First-principles data

Task: estimate the BEEF-vdW result for a neutral native calcium interstitial in Al2Pt3Ca (space group P6/mmm, No. 191) (36-atom simulation cell).
Answer: density of states within about 0.4 eV of the Fermi level 0.297 states/eV per atom

Q: What does LDA give for a neutral hydrogen interstitial defect in InCaCl3 (space group Cmcm, No. 63) (30-atom supercell, referenced to the pure elements) (remark: doubtful: it includes the strain energy of another functional's geometry)?
A: The defect formation energy is 1.29 eV.

Task: estimate the TM result for AlZnPtRu (space group F-43m, No. 216) (remark: doubtful: it includes the strain energy of another functional's geometry).
Answer: energy of formation -0.62 eV per atom

Task: estimate the r2SCAN result for aluminum substituting for arsenic in GaNi7As2 (space group I4/mmm, No. 139) (1 out of 10).
Answer: substitution energy 0.41 eV

Task: estimate the PBEsol result for the (110) surface of VIrCuGa (space group F-43m) (14.7 Å film).
Answer: density of states within about 0.2 eV of the Fermi level 0.519 states/eV per atom, spin polarisation near the Fermi level -2.03 % and largest spin moment on one atom 1.223 μB

Q: What does HSE06 give for the Pd2TeSe6(11-20) surface (space group P-31m, No. 162) (6.7 Å thick layer)?
A: The calculated band gap is 0.73 eV.

Task: estimate the PBEsol result for a neutral antimony antisite on the palladium site (site 3 of 5) in Au3Pd12Sb (space group P4/mmm, No. 123) (32-atom simulation cell).
Answer: density of states within about 0.4 eV of the Fermi level 0.882 states/eV per atom

Q: What does HSE06 give for ZnCoLa (space group P-62m, No. 189)?
A: The calculated band gap is 0.00 eV.

Task: estimate the PBEsol result for In4ZnBa (space group Cmcm, No. 63).
Answer: volume 26.0 Å³ per atom

Q: What does HSE06 give for a neutral Zn vacancy in a sheet of SnZnSeTe (36-atom cell, from the pure elements) (remark: doubtful: it includes the strain energy of another functional's geometry)?
A: The defect formation energy is 2.15 eV.

Q: What does r2SCAN give for the (110) surface of MgMnAu2 (space group Fm-3m) (6.8 Å film)?
A: The calculated band gap is 0.00 eV.

Task: estimate the PBEsol result for a neutral hydrogen interstitial defect in Al5Ga2InN8 (space group C222, No. 21) (32-atom supercell, referenced to the pure elements).
Answer: defect formation energy 2.37 eV

Task: estimate the PBEsol result for the ZnPdSm(10-10) surface (space group P-62m, No. 189) (6.2 Å thick layer).
Answer: mean distance to the nearest neighbour 2.731 Å, distance between the film's outermost nuclei 5.046 Å and shortest distance between two atoms 2.643 Å

Q: What does HSE06 give for zirconium substituting for hafnium in CuNi2Hf (space group I4/mmm, No. 139) (1 out of 8) (remark: doubtful: it includes the strain energy of another functional's geometry)?
A: The substitution energy is 0.11 eV.

Q: What does HSE12s give for Sc substituting for Ta in TaMoN (space group P4/nmm) (1 in 8)?
A: The density of states within about 0.4 eV of the Fermi level is 0.198 states/eV per atom.

Task: estimate the r2SCAN result for a neutral magnesium vacancy (next to 1 In and 11 Mg) in InMg8 (space group I4/mmm, No. 139) (in the magnesium-rich limit, using a cell of 27 atoms).
Answer: defect formation energy 0.92 eV

Task: estimate the r²SCAN-L result for Mg2Hg2S3Te (space group P4mm, No. 99).
Answer: density of states within about 0.4 eV of the Fermi level 0.159 states/eV per atom

Q: What does HSE06 give for AlSr2GeAs (space group P-1, No. 2)?
A: The calculated widest gap near the Fermi level is 0.603 eV and the calculated gap between filled and empty levels is 0.603 eV.

Q: What does r²SCAN+rVV10 give for TaZr2Se2S3Te (space group Cm, No. 8)?
A: The energy of formation is -1.39 eV per atom.

Q: What does HISS give for a slab model of the (001) surface of CuNb2 (with a thickness of about 9 Å)?
A: The density of states within about 0.2 eV of the Fermi level is 0.715 states/eV per atom.

Task: estimate the HSEsol result for Zn6NbTi5 (space group Immm, No. 71).
Answer: calculated band gap 0.00 eV

Task: estimate the r2SCAN result for boron substituting for zinc in ZnHg2CdTe4 (space group P-42m, No. 111) (1 out of 4) (remark: doubtful).
Answer: substitution energy 3.11 eV

Task: estimate the r2SCAN result for the (100) surface of UAsTe (space group P4/nmm) (6.1 Å film) (remark: doubtful: the cell isn't fully relaxed).
Answer: net moment 0.78 μB per atom

Q: What does AM05 give for a neutral carbon vacancy (site 2 of 3) in GeSi5C5Sn (space group P2, No. 3) (24-atom supercell, referenced to the pure elements) (remark: doubtful: it includes the strain energy of another functional's geometry)?
A: The defect formation energy is 1.04 eV.